HCOOH adsorbed on (111)-oriented rhodium after prior adsorption of 1.3 C₅H₅ groups per nm², cell cross-section 1.57 nm^2
functional: rev-vdW-DF2
net Bader charge of the adsorbate: -0.05 e
work-function difference between the surface with and without the adsorbate: -0.29 eV
ω_max of the adsorbate (harmonic): 2982 cm-1

zircon-type hafnium silicate, (Si(Hf)–Hᵢ) defect complex, charge 0, spin 1/2, about C1 symmetry, nucleus: O with 2 Si at 1.66 to 1.68 Å and 1 Hf at 2.31 Å, 1.68 Å from the atom with the most spin
functional: HSE06 hybrid DFT
remark: this charge is never the stable one
Fermi contact hyperfine coupling a_iso of ¹⁷O: -50.4 MHz
¹⁷O anisotropic HFCC A_aniso (A∥ = A_iso + 2A_aniso): -7.14 MHz
C_Q(¹⁷O): -5.03 MHz
nuclear quadrupole coupling asymmetry η: 0.62
spin density integrated over the atom's Voronoi cell: 0.041 electrons
atomic s spin population ρ_s (PAW sphere): 0.006 electrons